Q: What does DFT (PBEsol) give for Sr2LuBiO6 in C2/m?
A: The shear modulus (VRH average) is 65.04 GPa, the E_VRH is 167.5 GPa, the ν_H is 0.287, the polycrystalline P-wave velocity is 5.378 km/s and the polycrystalline transverse sound velocity is 2.937 km/s.

Q: What does EAM (force field) give for Mo4Ni3 in P6/mmm?
A: The shear modulus (VRH average) is 81.12 GPa, the E_VRH is 209.7 GPa, the elastic stiffness constant C11 is 321.9 GPa, the elastic stiffness constant C12 is 128.2 GPa, the elastic stiffness constant C13 is 85.21 GPa and the elastic stiffness constant C33 is 284.1 GPa.